When substitutional N complexed with substitutional O in C (space group Fd-3m, no. 227) (charge -1, Cs symmetry, atom: the defect's N, with 3 C as neighbours) is calculated with r2SCAN meta-GGA, the on-site force constant (stiffest axis, with all other atoms held) is 54.0 eV/Å², the on-site force constant (middle axis, with all other atoms held) is 49.7 eV/Å² and the on-site force constant (softest axis, with all other atoms held) is 28.7 eV/Å².
We ran r2SCAN meta-GGA on Ta on Hf's site next to interstitial H in monoclinic HfO2 (space group P21/c) (charge -1, C1 symmetry, atom: the defect's H, with 1 Ta, 3 O and 1 Hf as neighbours) and found that its on-site force constant (stiffest axis, with all other atoms held) is 11.5 eV/Å², its on-site force constant (middle axis, with all other atoms held) is 6.01 eV/Å², its on-site force constant (softest axis, with all other atoms held) is 3.28 eV/Å² and its harmonic zero-point energy with H less that with D is 71 meV.
When C on the S site in 2H-MoS2 (2H polytype, at the measured lattice, charge -1, C3v symmetry, atom: the defect's C, with 3 Mo as neighbours) is calculated with r2SCAN meta-GGA, the on-site force constant (stiffest axis, with all other atoms held) is 14.6 eV/Å², the on-site force constant (middle axis, with all other atoms held) is 14.3 eV/Å² and the on-site force constant (softest axis, with all other atoms held) is 13.8 eV/Å².
We ran r2SCAN meta-GGA on Ti on the Al site complexed with a H interstitial in AlN (charge -1, Cs symmetry, atom: the defect's H, with 1 Ti and 2 Al as neighbours) and found that its on-site force constant (stiffest axis, with all other atoms held) is 12.6 eV/Å², its on-site force constant (middle axis, with all other atoms held) is 8.76 eV/Å², its on-site force constant (softest axis, with all other atoms held) is 5.44 eV/Å² and its harmonic zero-point energy with H less that with D is 83 meV.
We ran r2SCAN meta-GGA on C on the B site complexed with Mg on the B site in hexagonal BN (at the measured lattice, charge +1, C1 symmetry, atom: the defect's C, with 3 N as neighbours) and found that its on-site force constant (stiffest axis, with all other atoms held) is 73.4 eV/Å², its on-site force constant (middle axis, with all other atoms held) is 55.6 eV/Å² and its on-site force constant (softest axis, with all other atoms held) is 21.3 eV/Å².
When Be on the Ga site in monoclinic Ga2O3 (charge -1, at a 4-fold site of Ga, Cs symmetry, atom: the defect's Be, with 4 O as neighbours) is calculated with r2SCAN meta-GGA, the on-site force constant (stiffest axis, with all other atoms held) is 15.6 eV/Å², the on-site force constant (middle axis, with all other atoms held) is 12.1 eV/Å² and the on-site force constant (softest axis, with all other atoms held) is 6.77 eV/Å².
We ran r2SCAN meta-GGA on B on the C site complexed with B on the Si site in 4H-SiC (4H polytype, charge 0, Cs symmetry, atom: the defect's B nearest to Si, with 3 Si as neighbours) and found that its on-site force constant (stiffest axis, with all other atoms held) is 26.7 eV/Å², its on-site force constant (middle axis, with all other atoms held) is 26.0 eV/Å² and its on-site force constant (softest axis, with all other atoms held) is 6.68 eV/Å².
We ran r2SCAN meta-GGA on P on the N site complexed with a Ga interstitial in GaN (charge +3, Cs symmetry, atom: the defect's P, with 5 Ga as neighbours) and found that its on-site force constant (stiffest axis, with all other atoms held) is 20.9 eV/Å², its on-site force constant (middle axis, with all other atoms held) is 20.2 eV/Å² and its on-site force constant (softest axis, with all other atoms held) is 16.8 eV/Å².